First-principles data

HfRe₂ (space group P6₃/mmc), (0001) plane strained biaxially by +1.5%, remaining dimensions unchanged; DFT (PBEsol); lowest zone-center optical phonon frequency (negative if imaginary): 67.94 cm⁻¹
SnC (space group P6₃mc), initialized in form 1 of P63mc; DFT (PBE); density: 6.605 g/cm^3; mean nearest-neighbour distance: 2.200 angstrom; a: 3.594 angstrom; c-axis lattice parameter: 11.75 angstrom; d_min(Sn–any atom): 2.200 angstrom